Simulation summary

Q: What does ωB97X-D3(BJ) give for the gas-phase ligand-exchange TS for Pt(CH2CHCH2)2 + Ga(CH3)3 → Pt(CH2CHCH2)(CH3) + Ga(CH2CHCH2)(CH3)2 (reaction path with spin multiplicity 1)?
A: The bond-forming Ga···C distance is 2.33 Å and the Ga–C Mayer bond order (forming bond) is 0.48.